HSE06 hybrid DFT predicts that AuInGeS4 in I-4 has a volumetric mass density of 4.991 g/cc, a mean NN distance of 2.301 Å, a lattice constant a of 5.790 Å, a length of lattice vector c of 10.18 Å and an average of the 4 shortest interatomic distances from the Au site of 2.509 Å.

r2SCAN meta-GGA gives Mn5Al2C3 in R-3m a volumetric mass density of 5.606 g/cc, a mean NN distance of 2.115 Å, a lattice constant a of 2.875 Å, a length of lattice vector c of 45.28 Å and an average distance from the Mn site to its first coordination shell of 2.002 Å.

r2SCAN meta-GGA gives PdCu2Si in I-4m2 a volumetric mass density of 8.669 g/cc, a mean NN distance of 2.600 Å, a lattice constant a of 3.708 Å, a length of lattice vector c of 7.290 Å and a minimum distance from Pd to any other atom of 2.600 Å.

r2SCAN meta-GGA predicts that Co2Si in P6_3/mmc has a volumetric mass density of 7.809 g/cc, a mean NN distance of 2.288 Å, a lattice constant a of 3.852 Å, a length of lattice vector c of 4.831 Å and an average of the 11 shortest interatomic distances from the Si site of 2.426 Å. Experimentally, Co2Si (α (orthorhombic), Pnma) has a density of 7.42 g/cm³.